{"formula": "hexagonal ZnO (P63mc) with As substituting for 6.25% of the Zn atoms (2.6×10²¹ cm⁻³)", "case": "periodic array of neutral dopants, at the undoped r2SCAN lattice, site symmetry m, no spin-orbit coupling", "xc": "LAK on r²SCAN geometries", "remark": "the same calculation in HSE06 missed its lab check; the mass is rough, as the band is strongly mixed", "optical effective mass of the electrons [m_e]": 0.688, "unscreened plasma energy [eV]": 2.30}
{"formula": "F-43m CdTe containing 4.5×10²⁰ cm⁻³ of Cl_Te defects (3.12% of Te sites)", "case": "periodic array of neutral dopants, at the undoped r2SCAN+rVV10 lattice, no spin-orbit coupling", "xc": "r2SCAN", "remark": "the same calculation in HSE06 missed its lab check; the sampled k-points may miss some valleys", "optical effective mass of the electrons [m_e]": 0.386, "unscreened plasma energy [eV]": 1.27}
{"formula": "AlP (F-43m) with Sn on 6.25% of the Al sites (1.5×10²¹ cm⁻³)", "case": "periodic array of neutral dopants, at the undoped r2SCAN lattice, no spin-orbit coupling", "xc": "r2SCAN", "remark": "the same calculation in HSE06 missed its lab check", "optical effective mass of the electrons [m_e]": 0.495, "unscreened plasma energy [eV]": 2.06}
{"formula": "Tl-doped InGaZnO₄ (R3m, 6.25% of Zn sites, 7.7×10²⁰ cm⁻³)", "case": "crystal with Ga and Zn in separate layers, periodic array of neutral dopants, at the undoped r2SCAN lattice, no spin-orbit coupling", "xc": "LAK on r²SCAN geometries", "remark": "the same calculation in HSE06 missed its lab check; the mass is rough, as the band is strongly mixed", "optical effective mass of the electrons [m_e]": 0.449, "unscreened plasma energy [eV]": 1.53}
{"formula": "crystalline InGaZnO₄ (R3m) at a substitutional P doping level of 1.4×10²¹/cm³ (Zn-site fraction 11.1%)", "case": "crystal with Ga and Zn in separate layers, periodic array of neutral dopants, at the undoped r2SCAN lattice, site symmetry m, no spin-orbit coupling", "xc": "r2SCAN", "remark": "the same calculation in HSE06 missed its lab check; the host is distorted throughout the cell; another form is close in energy, and other methods may prefer it", "optical effective mass of the electrons [m_e]": 0.520, "unscreened plasma energy [eV]": 1.90}
{"formula": "β-Ga2O3 (C2/m) with I on 5.56% of the O sites (3.2×10²¹ cm⁻³)", "case": "periodic array of neutral dopants, site beside 3 Ga (1 of them tetrahedral), at the undoped r2SCAN lattice, no spin-orbit coupling", "xc": "HSE06 on r²SCAN geometries", "remark": "this method missed its lab check; the mass is rough, as the band is strongly mixed", "optical effective mass of the electrons [m_e]": 0.592, "unscreened plasma energy [eV]": 2.72}